YB₂/SiGe(110) stack; r2SCAN; interfacial energy σ: 0.77 J/m^2
TaSi₂/AlAs(110) stack; r2SCAN; interfacial energy σ: 1.69 J/m^2
GaAs/Sn₀.₀₃₁₂₅Ge₀.₉₆₈₇₅, coherently strained to (110)-oriented Ge; HSE06 + spin-orbit coupling; valence band discontinuity ΔEv (positive if higher in GaAs): -0.651 eV; calculated band gap Eg of GaAs: 1.306 eV; calculated band gap Eg of Sn0.03125Ge0.96875: 0.579 eV
As in place of Si at the interface of Pt2Si(001) on Si(001), 0.84×10¹⁴ per cm²; r2SCAN (remark: the Fermi level reaches a band edge; an idealized interface; this method failed its lab check); electron Schottky barrier height shift, doped minus undoped: -0.21 eV
Be/AlGaAs₂(001) stack; r2SCAN; interfacial energy σ: 1.61 J/m^2
InNbO₄(010) (P2/c)/Ba₂HfS₄(001) (I4/mmm) interface; r2SCAN+rVV10; work of separation: 1.29 J/m^2; shortest distance across the interface: 2.55 Å; dipole potential step across the interface: 1.56 eV
Pm-3m YbHg(110) on Fm-3m PbSe(110); r2SCAN+rVV10; shortest distance across the interface: 2.82 Å; dipole potential step across the interface: -0.57 eV
P63/mmc InSe(0001) on Ia-3 Tm2O3(110); r2SCAN+rVV10 with HSE06 band edges (remark: 4f levels left out); valence band discontinuity ΔEv (positive if higher in InSe): 0.76 eV; conduction band discontinuity ΔEc (positive if higher in InSe): -3.77 eV
film of crystalline Ti₃VN₄ on a-HfO₂, with 2 O/nm² at the interface; r2SCAN (remark: a learned potential made the glass; this method failed its lab check); metal gate effective work function: 4.450 eV
film of largely disordered Mg₃W on a-Al₂O₃, with 2 O/nm² at the interface; r2SCAN (remark: a learned potential made the glass; this method failed its lab check); metal gate effective work function: 3.513 eV
film of crystalline Hf₃MoN₄ on a-ZrO₂; r2SCAN with HSE06 band edges (remark: a learned potential made the glass; doubtful); φBp: 4.278 eV
a-Sn₀.₉Si₀.₁O₂/InGaAs₂ heterojunction; r2SCAN (remark: a learned potential made the glass; this method failed its lab check); insulator density: 5.418 g/cm³; ε∞ of the gate dielectric: 3.654
C2/c LuNbO4(22-1) on Pnma SnSe(100); r2SCAN+rVV10 with HSE06 band edges; valence band discontinuity ΔEv (positive if higher in LuNbO₄): -3.47 eV; conduction band discontinuity ΔEc (positive if higher in LuNbO₄): 0.75 eV
Y₅Sn₃/Si(100) stack; r2SCAN; interfacial energy σ: 0.22 J/m^2
CuS/GaN(0001) stack; r2SCAN with HSE06 band edges (remark: this method failed its lab check); φBn: 0.67 eV; φBp: 2.48 eV
Ge(110) (Fd3̄m)/Se(101̄0) (P3₁21) interface; r2SCAN+rVV10; work of separation: 0.96 J/m^2; shortest distance across the interface: 2.37 Å; dipole potential step across the interface: -0.33 eV